Simulation summary

When Rh(111) surface under thermal ALD of Rh with RhH(PF3)4, NH3 and H2 supplied in turn (doses: 10 Pa for 2 s then 100 Pa for 10 s then 100 Pa for 10 s, with 5 s purges) is calculated with a mean-field microkinetic model on optB88-vdW//rev-vdW-DF2 (worse than guessing on published processes) (remark: this model missed its lab check; no growth of Rh, with solid Rh2P favoured; that may be false, as this functional puts deposition too far uphill; the precursor alone deposits more if its residues can form a compound; not yet steady; a gap in growth may be false, as a full layer can jam in the model), the net growth per cycle (GPC) of Rh at 200 °C is 0.029 atoms/nm².